r2SCAN+rVV10 predicts that HfCl4 adsorbed on a full inhibitor layer of pyridine (bound by pyridine → C5H4N* + ½ H2; 4.5 per nm²), less one molecule per cell, on pristine (100) surface of TiN (1.78 nm² periodic slab model) has a shortest Cl–Ti distance between the molecule and the surface (Cl in the molecule, Ti in the surface) of 2.53 angstrom, a shortest distance from the molecule's Hf to an inhibitor's C of 2.28 angstrom, a precursor Hf height relative to the top of the undisturbed layer (highest heavy atom) of -0.4 angstrom and an adsorbate net charge from Bader analysis of -0.40 e.